Computed values

Crystal & Symmetry & Functional & Result \\
\hline
tetragonal WCrAl2 & No. 99 & r²SCAN & ρλ along the worst axis 34.9 ×10⁻¹⁶ Ω m² \\
ScPdPt2 & P4/mmm & r²SCAN & ρλ along the worst axis 11.8 ×10⁻¹⁶ Ω m² \\
monoclinic Mg3RhIn & No. 12 & r²SCAN & ρλ along the worst axis 21.6 ×10⁻¹⁶ Ω m² \\
hexagonal YNi2Rh3 & No. 191 & r²SCAN & ρλ along the worst axis 8.64 ×10⁻¹⁶ Ω m² \\
PuPt & Cmcm & r²SCAN & ρλ along the worst axis 32.6 ×10⁻¹⁶ Ω m² \\
Y7SbS5 & Cmcm & r²SCAN & ρλ along the worst axis 40.5 ×10⁻¹⁶ Ω m² \\
Mg8IrPt2 & C2/m & r²SCAN & ρλ along the worst axis 19.3 ×10⁻¹⁶ Ω m² \\
tetragonal La2Ni3IrGa4 & No. 115 & r²SCAN & ρλ along the worst axis 29.7 ×10⁻¹⁶ Ω m² \\
tetragonal Ni2PtCu5 & No. 139 & r²SCAN & ρλ along the worst axis 15.0 ×10⁻¹⁶ Ω m²; transport spin polarisation 27 % \\
monoclinic ZrAu6Al & No. 12 & r²SCAN & ρλ along the worst axis 32.3 ×10⁻¹⁶ Ω m² \\
MgMn4Pd15 & P4/mmm & r²SCAN & ρλ along the worst axis 18.7 ×10⁻¹⁶ Ω m² \\
tetragonal Nb2WMn & No. 123 & r²SCAN & ρλ along the worst axis 26.9 ×10⁻¹⁶ Ω m² \\
Ta2NbFe9 & R-3m & r²SCAN & ρλ along the worst axis 25.5 ×10⁻¹⁶ Ω m²; transport spin polarisation 3 % \\
Ti8IrPd3 & P4/mmm & r²SCAN & ρλ along the worst axis 29.8 ×10⁻¹⁶ Ω m² \\
tetragonal Ba2RhInN & No. 123 & r2SCAN+rVV10 & ρλ along the worst axis 25.2 ×10⁻¹⁶ Ω m² \\
Sc4Ti2Si3C3 & C2/c & r²SCAN & ρλ along the worst axis 100 ×10⁻¹⁶ Ω m² \\
PtZn5 & Cmmm & r²SCAN & ρλ along the worst axis 10.8 ×10⁻¹⁶ Ω m² \\
tetragonal Sn4SbAs5 & No. 139 & r²SCAN & ρλ along the worst axis 10.7 ×10⁻¹⁶ Ω m² \\
orthorhombic Sr3In4Bi4 & No. 71 & r2SCAN+rVV10 & ρλ along the worst axis 57.7 ×10⁻¹⁶ Ω m² \\
Hf3Ni2Zn & P4/mmm & r²SCAN & ρλ along the worst axis 11.1 ×10⁻¹⁶ Ω m² \\
orthorhombic Ca6Ag2Al & No. 69 & r²SCAN & ρλ along the worst axis 42.5 ×10⁻¹⁶ Ω m² \\
orthorhombic BaSrPd2Al4 & No. 38 & r²SCAN & ρλ along the worst axis 24.9 ×10⁻¹⁶ Ω m² \\
rhombohedral Ba2MgAu6Si & No. 166 & r²SCAN & ρλ along the worst axis 64.2 ×10⁻¹⁶ Ω m² \\
tetragonal Sc2MgCu2 & No. 127 & r²SCAN & ρλ along the worst axis 14.3 ×10⁻¹⁶ Ω m² \\